Calculated properties

Co2N (Pnnm), +5.4% shear strain between [001] and [100] by r²SCAN => lowest zone-center optical phonon frequency (negative if imaginary) 121.6 cm^-1
NiSb₂ (Fm3̄m, No. 225), same cell size and shape as PtSb₂ by SevenNet-l3i5 (machine-learned potential) => lowest zone-center optical phonon frequency (negative if imaginary) -58.43 cm^-1
CuO (F4̄3m, No. 216), uniaxial strain ∥ [110]: +2.4%, transverse dimensions constant by LDA => lowest zone-center optical phonon frequency (negative if imaginary) 359.9 cm^-1
MnTiF₆ (R3̄, No. 148), same cell size and shape as MnNiF₆ by r²SCAN => lowest zone-center optical phonon frequency (negative if imaginary) 131.5 cm^-1
Nb5V (Cmmm) by MACE-MPA-0 (machine-learned potential) => lowest zone-center optical phonon frequency (negative if imaginary) 115.9 cm^-1
CdMgZnSSe2 (Cc), +1.5% uniaxial strain along [010] by r²SCAN => lowest zone-center optical phonon frequency (negative if imaginary) 48.25 cm^-1, mean high-frequency relative permittivity 5.306, zero-frequency electronic refractive index (directional average) 2.303
SbSO (I4/mmm), -1% uniaxial strain along [110] by HSE06 => lowest zone-center optical phonon frequency (negative if imaginary) -108.5 cm^-1
2H-NbSe₂, +1.5% (0001) biaxial strain by HSE06+D3(BJ) => lowest zone-center optical phonon frequency (negative if imaginary) 22.39 cm^-1
ordered RbGaSi₀.₅Ge₀.₅ (P6̄m2, No. 187), +3% (0001) biaxial strain by BEEF-vdW => lowest zone-center optical phonon frequency (negative if imaginary) 47.35 cm^-1
EuZn₂GaSi (I4mm, No. 107) by PBEsol => lowest zone-center optical phonon frequency (negative if imaginary) 77.93 cm^-1
Sr₃PbO₄ (Amm2, No. 38) by vdW-DF2 => lowest zone-center optical phonon frequency (negative if imaginary) -66.59 cm^-1
Ta₂Co (I4/mcm, No. 140), -3% (001) biaxial strain by r²SCAN => lowest zone-center optical phonon frequency (negative if imaginary) 109.8 cm^-1
Mg₃N₂ (R3̄c, No. 167), uniaxial strain ∥ [0001]: +1% by PBEsol => lowest zone-center optical phonon frequency (negative if imaginary) 221.3 cm^-1, κl,avg (300 K) 14.71 W/mK, κL (⊥ c, 300 K) 14.21 W/mK, c-axis lattice thermal conductivity at 300 K 15.70 W/mK, directionally averaged lattice thermal conductivity at 300 K without isotope scattering 15.35 W/mK
NSe (C2/c), at 0.5 GPa by r²SCAN+D3(BJ) => lowest zone-center optical phonon frequency (negative if imaginary) 38.84 cm^-1
ordered In₀.₅Ga₀.₂₅Al₀.₂₅P (P3m1, No. 156), at a pressure of 6 GPa by PBEsol => lowest zone-center optical phonon frequency (negative if imaginary) 35.95 cm^-1
NaZnP (P6̄m2, No. 187) by AM05 => lowest zone-center optical phonon frequency (negative if imaginary) 112.6 cm^-1